[r²SCAN] Na2S6Sc2Te in C2/m: absolute value of eQV_zz/h at the scandium nucleus = 3.10 MHz, highest nuclear quadrupole resonance frequency of scandium = 0.649 MHz, tellurium electric field gradient (Vzz) = -6.56 ×10²¹ V/m², asymmetry parameter of the electric field gradient at Te = 0.49
[r²SCAN+rVV10] CsGdS2 in R-3m: absolute value of eQV_zz/h at the gadolinium nucleus = 169 MHz, highest nuclear quadrupole resonance frequency of gadolinium = 84.4 MHz, sulfur electric field gradient (Vzz) = -0.112 ×10²¹ V/m², asymmetry parameter of the electric field gradient at S = 0.10, absolute value of eQV_zz/h at the sulfur nucleus = 0.188 MHz, highest nuclear quadrupole resonance frequency of sulfur = 0.094 MHz
[r²SCAN] AlGaPdRh in P4mm: absolute value of eQV_zz/h at the aluminum nucleus = 0.151 MHz, highest nuclear quadrupole resonance frequency of aluminum = 0.045 MHz
[r²SCAN] Cu6HfZr in R-3: absolute value of eQV_zz/h at the zirconium nucleus = 27.1 MHz, highest nuclear quadrupole resonance frequency of zirconium = 8.14 MHz, copper electric field gradient (Vzz) = -4.07 ×10²¹ V/m², asymmetry parameter of the electric field gradient at Cu = 0.35, absolute value of eQV_zz/h at the copper nucleus = 21.6 MHz, highest nuclear quadrupole resonance frequency of copper = 11.0 MHz
[r²SCAN] Mg2Ni2Sr in I4/mmm: absolute value of eQV_zz/h at the magnesium nucleus = 1.30 MHz, highest nuclear quadrupole resonance frequency of magnesium = 0.391 MHz, nickel electric field gradient (Vzz) = 1.54 ×10²¹ V/m², asymmetry parameter of the electric field gradient at Ni = 0.00, absolute value of eQV_zz/h at the nickel nucleus = 6.05 MHz, highest nuclear quadrupole resonance frequency of nickel = 3.02 MHz
[r²SCAN] B2CLaNiRh in I-4m2: absolute value of eQV_zz/h at the nickel nucleus = 17.3 MHz, highest nuclear quadrupole resonance frequency of nickel = 8.65 MHz, rhodium electric field gradient (Vzz) = 12.6 ×10²¹ V/m², asymmetry parameter of the electric field gradient at Rh = 0.00, boron electric field gradient (Vzz) = -1.38 ×10²¹ V/m², asymmetry parameter of the electric field gradient at B = 0.21
[r²SCAN+rVV10] BeGeNa2Te4 in I-4: absolute value of eQV_zz/h at the germanium nucleus = 9.50 MHz, highest nuclear quadrupole resonance frequency of germanium = 1.58 MHz, tellurium electric field gradient (Vzz) = 51.9 ×10²¹ V/m², asymmetry parameter of the electric field gradient at Te = 0.38
[r²SCAN+rVV10] Cs2InO3Rb in C2/m: absolute value of eQV_zz/h at the indium nucleus = 279 MHz, highest nuclear quadrupole resonance frequency of indium = 46.5 MHz
[r²SCAN] PdPt5Zn2 in Pbam: absolute value of eQV_zz/h at the zinc nucleus = 0.986 MHz, highest nuclear quadrupole resonance frequency of zinc = 0.284 MHz
[r²SCAN] GeK4SiZn2 in Amm2: absolute value of eQV_zz/h at the germanium nucleus = 6.40 MHz, highest nuclear quadrupole resonance frequency of germanium = 1.07 MHz, silicon electric field gradient (Vzz) = 0.47 ×10²¹ V/m², asymmetry parameter of the electric field gradient at Si = 0.90
[r²SCAN+rVV10] Bi2CsNaRb4 in P-6m2: absolute value of eQV_zz/h at the sodium nucleus = 2.97 MHz, highest nuclear quadrupole resonance frequency of sodium = 1.49 MHz
[r²SCAN] AgCd3F20Zr3 in P63/m: absolute value of eQV_zz/h at the zirconium nucleus = 13.9 MHz, highest nuclear quadrupole resonance frequency of zirconium = 4.12 MHz
[r²SCAN] As4Pd3ScSr2 in P-4m2: absolute value of eQV_zz/h at the scandium nucleus = 7.65 MHz, highest nuclear quadrupole resonance frequency of scandium = 1.64 MHz
[r²SCAN+rVV10] CeMgRbTe3 in Cmcm: absolute value of eQV_zz/h at the magnesium nucleus = 4.60 MHz, highest nuclear quadrupole resonance frequency of magnesium = 1.38 MHz
[r²SCAN+rVV10] K4La3ScTe8 in R-3m: absolute value of eQV_zz/h at the scandium nucleus = 0.640 MHz, highest nuclear quadrupole resonance frequency of scandium = 0.137 MHz
[r²SCAN+rVV10] AuBi6Pd in R-3: absolute value of eQV_zz/h at the bismuth nucleus = 199 MHz, highest nuclear quadrupole resonance frequency of bismuth = 32.4 MHz
[r²SCAN] Au2La2Sr in P4/mbm: absolute value of eQV_zz/h at the lanthanum nucleus = 32.6 MHz, highest nuclear quadrupole resonance frequency of lanthanum = 6.75 MHz
[r²SCAN] Ir2Sb2ScTa in Pmn21: absolute value of eQV_zz/h at the tantalum nucleus = 213 MHz, highest nuclear quadrupole resonance frequency of tantalum = 42.6 MHz
[r²SCAN+rVV10] As2CsPRb in Fmmm: absolute value of eQV_zz/h at the rubidium nucleus = 11.4 MHz, highest nuclear quadrupole resonance frequency of rubidium = 5.72 MHz, arsenic electric field gradient (Vzz) = -19.7 ×10²¹ V/m², asymmetry parameter of the electric field gradient at As = 0.63, absolute value of eQV_zz/h at the arsenic nucleus = 148 MHz, highest nuclear quadrupole resonance frequency of arsenic = 78.8 MHz
[r²SCAN] Al6LaSc in P-6m2: absolute value of eQV_zz/h at the scandium nucleus = 2.49 MHz, highest nuclear quadrupole resonance frequency of scandium = 0.533 MHz
[r²SCAN] Al10GdRu2 in Cmcm: absolute value of eQV_zz/h at the ruthenium nucleus = 22.8 MHz, highest nuclear quadrupole resonance frequency of ruthenium = 6.72 MHz
[r²SCAN] AlInPd2Ti2 in P-6m2: absolute value of eQV_zz/h at the indium nucleus = 247 MHz, highest nuclear quadrupole resonance frequency of indium = 41.2 MHz, aluminum electric field gradient (Vzz) = 2.55 ×10²¹ V/m², asymmetry parameter of the electric field gradient at Al = 0.01, absolute value of eQV_zz/h at the aluminum nucleus = 9.05 MHz, highest nuclear quadrupole resonance frequency of aluminum = 2.71 MHz
[r²SCAN] GaO6RuSr2 in C2/m: absolute value of eQV_zz/h at the gallium nucleus = 2.47 MHz, highest nuclear quadrupole resonance frequency of gallium = 1.29 MHz, ruthenium electric field gradient (Vzz) = 0.27 ×10²¹ V/m², asymmetry parameter of the electric field gradient at Ru = 0.56, absolute value of eQV_zz/h at the ruthenium nucleus = 3.06 MHz, highest nuclear quadrupole resonance frequency of ruthenium = 0.869 MHz
[r²SCAN] Cu2InTb2 in P4/mbm: absolute value of eQV_zz/h at the indium nucleus = 185 MHz, highest nuclear quadrupole resonance frequency of indium = 30.8 MHz
[r²SCAN] TiNb3V in P21/m: absolute value of eQV_zz/h at the vanadium nucleus = 0.742 MHz, highest nuclear quadrupole resonance frequency of vanadium = 0.143 MHz
[r²SCAN] Ce2MnO2Te2 in C2/m: absolute value of eQV_zz/h at the oxygen nucleus = 1.35 MHz, highest nuclear quadrupole resonance frequency of oxygen = 0.405 MHz, tellurium electric field gradient (Vzz) = -6.91 ×10²¹ V/m², asymmetry parameter of the electric field gradient at Te = 0.56
[r²SCAN] CuIn4MnS8 in R3m: absolute value of eQV_zz/h at the manganese nucleus = 6.09 MHz, highest nuclear quadrupole resonance frequency of manganese = 1.83 MHz
[r²SCAN] CoPd2 in Immm: absolute value of eQV_zz/h at the palladium nucleus = 28.8 MHz, highest nuclear quadrupole resonance frequency of palladium = 8.57 MHz
[r²SCAN] CaCu2Ga2Sc in P-3m1: absolute value of eQV_zz/h at the scandium nucleus = 5.97 MHz, highest nuclear quadrupole resonance frequency of scandium = 1.28 MHz, copper electric field gradient (Vzz) = 4.97 ×10²¹ V/m², asymmetry parameter of the electric field gradient at Cu = 0.00, absolute value of eQV_zz/h at the copper nucleus = 26.4 MHz, highest nuclear quadrupole resonance frequency of copper = 13.2 MHz
[r²SCAN+rVV10] C4H4BrKN2O3 in P21/c: absolute value of eQV_zz/h at the bromine nucleus = 26.8 MHz, highest nuclear quadrupole resonance frequency of bromine = 15.2 MHz
[r²SCAN+rVV10] HgLuRbTe3 in Cmcm: absolute value of eQV_zz/h at the lutetium nucleus = 955 MHz, highest nuclear quadrupole resonance frequency of lutetium = 204 MHz
[r²SCAN+rVV10] K2LiLuSb2 in Ibam: absolute value of eQV_zz/h at the lithium nucleus = 0.055 MHz, highest nuclear quadrupole resonance frequency of lithium = 0.030 MHz, lutetium electric field gradient (Vzz) = 9.49 ×10²¹ V/m², asymmetry parameter of the electric field gradient at Lu = 0.92, absolute value of eQV_zz/h at the lutetium nucleus = 801 MHz, highest nuclear quadrupole resonance frequency of lutetium = 156 MHz